First-principles data

compound, system, theory, remark, result
a-Si3N4 with 4.3 NH2/nm² and 4.3 NH/nm², "MoO2Cl2 adsorbed on a full inhibitor layer of CF3COOH (bound by CF3COOH + NH2* → C2O2F3* + NH3; 3.4 per nm²), less one molecule per cell,, supercell area 1.16 nm², p_gas = 10 Pa", transition-state theory on ωB97M-V//r2SCAN+rVV10, not checked against measurements; one patch of a glass that a learned potential made; the slab has a lower form; with estimated vibrations, "log10 θeq of the intact molecule at 400 °C, neglecting reactions -6.5"
pristine W(110), "MoO2Cl2 adsorbed on a full inhibitor layer of dichlorodimethylsilane (bound by SiMe2Cl2 → SiC2H6* + 2 Cl*; 2.0 per nm²), less one molecule per cell,, supercell area 1.48 nm², p_gas = 10 Pa", transition-state theory on rev-vdW-DF2//r2SCAN+rVV10, not checked against measurements; with estimated vibrations, "log10 θeq of the intact molecule at 400 °C, neglecting reactions 0.0"
bare TiN(100), "tricarbonyl(1,3-cyclohexadiene)ruthenium adsorbed, 1.16 nm² cell, gas at 10 Pa", transition-state theory on optB88-vdW//r2SCAN+rVV10, not checked against measurements, "log10 θeq of the intact molecule at 250 °C, neglecting reactions -3.7"
pristine Mo(110), "Mo(CO)6 adsorbed on a full inhibitor layer of methanethiol (bound by MeSH → CH3S* + ½ H2; 7.8 per nm²), less one molecule per cell,, supercell area 1.54 nm², p_gas = 10 Pa", transition-state theory on rev-vdW-DF2//r2SCAN+rVV10, not checked against measurements; with estimated vibrations, "log10 θeq of the intact molecule at 250 °C, neglecting reactions -10.1"
bare Ru(0001), "tricarbonyl(trimethylenemethane)ruthenium adsorbed on a full inhibitor layer of butanal (bound by butanal → C4H7O* + ½ H2; 3.8 per nm²), 1.57 nm² cell, gas at 10 Pa", transition-state theory on rev-vdW-DF2//r2SCAN+rVV10, not checked against measurements; with estimated vibrations, "log10 θeq of the intact molecule at 250 °C, neglecting reactions -9.4"
amorphous SiO2 with 4.1 OH per nm², "trimethylgallium adsorbed, 1.45 nm² cell, gas at 10 Pa", transition-state theory on optB88-vdW//r2SCAN+rVV10, not checked against measurements; one patch of a glass that a learned potential made; the slab has a lower form, "log10 θeq of the intact molecule at 250 °C, neglecting reactions -7.4"
bare Cu(111), "HfCl4 adsorbed on a full inhibitor layer of 2,2,6,6-tetramethyl-3,5-heptanedione (enol) (bound by Hthd → C11H19O2* + ½ H2; 1.3 per nm²), 1.48 nm² cell, gas at 10 Pa", transition-state theory on rev-vdW-DF2//r2SCAN+rVV10, "not checked against measurements; the inhibitors move aside, over an unknown barrier; with estimated vibrations", "log10 θeq of the intact molecule at 250 °C, neglecting reactions -8.8"
"hydroxylated monoclinic ZrO2(-111), with 4.5 bridging OH per nm²", "RuO4 adsorbed, 1.33 nm² cell, gas at 10 Pa", transition-state theory on r2SCAN+rVV10, not checked against measurements; includes a rearrangement of the surface, "log10 θeq of the intact molecule at 250 °C, neglecting reactions -0.3"
a-HfO2 with an OH site density of 6.7 sites/nm², "HfI4 adsorbed on a full inhibitor layer of acetylacetone (enol) (bound by Hacac + OH* → C5H7O2* + H2O; 3.3 per nm²), supercell area 1.19 nm², p_gas = 10 Pa", transition-state theory on rev-vdW-DF2//r2SCAN+rVV10, "not checked against measurements; one patch of a glass that a learned potential made; the adsorbed precursor has a lower state, perhaps behind a barrier; with estimated vibrations", "log10 θeq of the intact molecule at 250 °C, neglecting reactions -10.2"
amorphous Al2O3 with 7.2 OH per nm², "PCl3 adsorbed, 1.11 nm² cell, gas at 10 Pa", transition-state theory on HSE06-D3(BJ)//r2SCAN+rVV10, not checked against measurements; includes a surface proton's move; one patch of a glass that a learned potential made; the slab has a lower form, "log10 θeq of the intact molecule at 250 °C, neglecting reactions -5.2"
bare (001) face of TiSi2 in the C54 structure (Strukturbericht notation), "MoO2Cl2 adsorbed on a full inhibitor layer of butanethiol (bound by BuSH → C4H9S* + H*; 5.1 per nm²), supercell area 1.57 nm², p_gas = 10 Pa", transition-state theory on r2SCAN+rVV10, not checked against measurements; the slab has a lower form; with estimated vibrations, "log10 θeq of the intact molecule at 400 °C, neglecting reactions -8.2"
"amorphous Si2N2O surface terminated with 1.7 NH2, 3.4 OH and 3.4 NH groups per nm²", "tricarbonyl(trimethylenemethane)ruthenium adsorbed on a full inhibitor layer of (dimethylamino)trimethylsilane (bound by SiMe3(NMe2) + H* → SiC3H9* + C2H7N; 2.5 per nm²), less one molecule per cell,, supercell area 1.18 nm², p_gas = 10 Pa", transition-state theory on rev-vdW-DF2//r2SCAN+rVV10, not checked against measurements; one patch of a glass that a learned potential made; the slab has a lower form; with estimated vibrations, "log10 θeq of the intact molecule at 250 °C, neglecting reactions -9.7"
NiAl(110) (clean surface), "aniline adsorbed, supercell area 0.92 nm², p_gas = 10 Pa", transition-state theory on rev-vdW-DF2//r2SCAN+rVV10, not checked against measurements, "log10 θeq of the intact molecule at 250 °C, neglecting reactions -4.8"